Crystal; Space group; System; Method; Remark; Result
wurtzite ZnO; No. 186; (V(O) + Cu(Zn)) complex, most stable configuration of each charge state; r²SCAN; not checked against measurements; "lowest principal value of the elastic dipole tensor for q = +2, EF = E_VBM (positive = expansive) 8.6 eV; median eigenvalue of Pij for q = +2 and EF = Ev (positive = lattice expansion) 13.7 eV; P1 in the +2 charge state for EF = Ev (elastic dipole principal values ordered P1 ≥ P2 ≥ P3, positive for dilatation of the crystal) 15.3 eV"
MgO; Fm-3m; B on Mg's site next to a vacancy of Mg, in its lowest form at each charge; r²SCAN; not checked against measurements; "lowest principal value of the elastic dipole tensor for q = -1, EF = E_VBM (positive = expansive) -3.4 eV; median eigenvalue of Pij for q = -1 and EF = Ev (positive = lattice expansion) 0.1 eV; P1 in the -1 charge state for EF = Ev (elastic dipole principal values ordered P1 ≥ P2 ≥ P3, positive for dilatation of the crystal) 7.6 eV"
sinoite (Si2N2O); -; V(N) defect, most stable configuration of each charge state; HSE06; not checked against measurements; "lowest principal value of the elastic dipole tensor for q = -1, EF = E_VBM (positive = expansive) -14.2 eV; median eigenvalue of Pij for q = -1 and EF = Ev (positive = lattice expansion) 3.4 eV; P1 in the -1 charge state for EF = Ev (elastic dipole principal values ordered P1 ≥ P2 ≥ P3, positive for dilatation of the crystal) 8.2 eV"
wurtzite AlN; No. 186; (V(Al) + Si(Al)) complex, most stable configuration of each charge state; HSE06; not checked against measurements; "lowest principal value of the force dipole tensor at defect charge q = 0 (positive when it dilates the crystal) -1.3 eV; P2 (q = 0), elastic dipole tensor eigenvalue with P1 ≤ P2 ≤ P3 (positive for expansion) -0.1 eV; maximum eigenvalue of the elastic dipole tensor Pij for q = 0 (positive = expansive) 3.2 eV"
ferroelectric orthorhombic HfO2; -; (V(O) + V(Hf)) complex, most stable configuration of each charge state; r²SCAN; "the supercell may bias an open shell's anisotropy; not checked against measurements"; "lowest principal value of the elastic dipole tensor for q = -3, EF = E_VBM (positive = expansive) 2.3 eV; median eigenvalue of Pij for q = -3 and EF = Ev (positive = lattice expansion) 12.4 eV; P1 in the -3 charge state for EF = Ev (elastic dipole principal values ordered P1 ≥ P2 ≥ P3, positive for dilatation of the crystal) 14.5 eV"
beta-Si3N4; -; Au(i) defect, most stable configuration of each charge state; DD-r²SCAN; "the supercell may bias an open shell's anisotropy; not checked against measurements"; "lowest principal value of the force dipole tensor at defect charge q = 0 (positive when it dilates the crystal) 4.6 eV; P2 (q = 0), elastic dipole tensor eigenvalue with P1 ≤ P2 ≤ P3 (positive for expansion) 11.0 eV; maximum eigenvalue of the elastic dipole tensor Pij for q = 0 (positive = expansive) 11.0 eV"
beta-Ga2O3; -; Li(Ga) defect, most stable configuration of each charge state; HSE06; "the supercell may bias an open shell's anisotropy; not checked against measurements"; "lowest principal value of the force dipole tensor at defect charge q = 0 (positive when it dilates the crystal) 0.8 eV; P2 (q = 0), elastic dipole tensor eigenvalue with P1 ≤ P2 ≤ P3 (positive for expansion) 2.5 eV; maximum eigenvalue of the elastic dipole tensor Pij for q = 0 (positive = expansive) 5.0 eV"
alpha-Al2O3; -; V(O) defect, most stable configuration of each charge state; DD-r²SCAN; not checked against measurements; "lowest principal value of the force dipole tensor at defect charge q = 0 (positive when it dilates the crystal) -3.8 eV; P2 (q = 0), elastic dipole tensor eigenvalue with P1 ≤ P2 ≤ P3 (positive for expansion) -1.2 eV; maximum eigenvalue of the elastic dipole tensor Pij for q = 0 (positive = expansive) -0.4 eV"
C; Fd-3m; interstitial N, in its lowest form at each charge; DD-r²SCAN; -; "lowest principal value of the elastic dipole tensor for q = +1, EF = E_VBM (positive = expansive) 10.2 eV; median eigenvalue of Pij for q = +1 and EF = Ev (positive = lattice expansion) 18.7 eV; P1 in the +1 charge state for EF = Ev (elastic dipole principal values ordered P1 ≥ P2 ≥ P3, positive for dilatation of the crystal) 57.3 eV"
α-quartz SiO2; No. 154; Li(i) defect, at the energy minimum of the migration path; r²SCAN; not checked against measurements; "lowest principal value of the elastic dipole tensor for q = +1, EF = E_VBM (positive = expansive) 0.1 eV; median eigenvalue of Pij for q = +1 and EF = Ev (positive = lattice expansion) 0.9 eV; P1 in the +1 charge state for EF = Ev (elastic dipole principal values ordered P1 ≥ P2 ≥ P3, positive for dilatation of the crystal) 2.2 eV"
ordered Hf0.5Zr0.5O2; No. 7; Sc(Hf) defect, ordered alloy, lowest-energy configuration for each charge state; r²SCAN; not checked against measurements; "lowest principal value of the elastic dipole tensor for q = -1, EF = E_VBM (positive = expansive) -1.2 eV; median eigenvalue of Pij for q = -1 and EF = Ev (positive = lattice expansion) 2.4 eV; P1 in the -1 charge state for EF = Ev (elastic dipole principal values ordered P1 ≥ P2 ≥ P3, positive for dilatation of the crystal) 2.8 eV"
C54 TiSi2; No. 70; (V(Ti) + Ta(Ti)) complex, at the energy minimum of the migration path; PBEsol; "a rival form or path lies close; not checked against measurements"; "lowest principal elastic dipole moment (positive sign: defect expands the lattice) -4.0 eV; intermediate principal elastic dipole component (sign convention: positive = expansive) -1.2 eV; largest principal value of the elastic dipole tensor (positive for lattice expansion) -1.1 eV"
rhombohedral perovskite LaAlO3; -; V(La) defect, most stable configuration of each charge state; HSEsol; "rough, as the host's stress is far from linear; not checked against measurements"; "lowest principal value of the elastic dipole tensor for q = -3, EF = E_VBM (positive = expansive) -1.7 eV; median eigenvalue of Pij for q = -3 and EF = Ev (positive = lattice expansion) -1.7 eV; P1 in the -3 charge state for EF = Ev (elastic dipole principal values ordered P1 ≥ P2 ≥ P3, positive for dilatation of the crystal) 4.2 eV"
4H-SiC; -; Pd(Si) defect, most stable configuration of each charge state; HSE06; not checked against measurements; "lowest principal value of the elastic dipole tensor for q = -1, EF = E_VBM (positive = expansive) 9.1 eV; median eigenvalue of Pij for q = -1 and EF = Ev (positive = lattice expansion) 9.1 eV; P1 in the -1 charge state for EF = Ev (elastic dipole principal values ordered P1 ≥ P2 ≥ P3, positive for dilatation of the crystal) 13.7 eV"
L12 Al3Sc; -; Sc(Al) defect; r²SCAN; not checked against measurements; "lowest principal elastic dipole moment (positive sign: defect expands the lattice) 6.6 eV; intermediate principal elastic dipole component (sign convention: positive = expansive) 6.6 eV; largest principal value of the elastic dipole tensor (positive for lattice expansion) 7.3 eV"
rutile SnO2; -; Al(Sn) defect, most stable configuration of each charge state; DD-r²SCAN; not checked against measurements; "lowest principal value of the elastic dipole tensor for q = -1, EF = E_VBM (positive = expansive) -14.4 eV; median eigenvalue of Pij for q = -1 and EF = Ev (positive = lattice expansion) -10.0 eV; P1 in the -1 charge state for EF = Ev (elastic dipole principal values ordered P1 ≥ P2 ≥ P3, positive for dilatation of the crystal) -8.2 eV"